First-principles data

Calculations on subsurface C interstitial at the Al-terminated θ-CuAl₂(001) surface (areal carbon concentration 1.4 nm⁻², lowest-energy configuration with the atom 2.15–5 Å below the surface) with BEEF-vdW on rescaled rev-vdW-DF2 geometries (remark: the same calculation in rev-vdW-DF2 missed its lab check on pure metals) yield a C absorption energy relative to CH₄(g) − 2 H₂(g) (negative if exothermic) of 2.63 eV and an E_rel with respect to C_ads of 0.52 eV.
Calculations on the gas-phase dissociative electron attachment e⁻ + NbCl5(OMe2) → NbCl5⁻ + Me2O with B2GP-PLYP-D3(BJ)//ωB97X-D3(BJ) (remark: not checked against measurements) yield a thermochemical threshold at 0 K of -2.24 eV.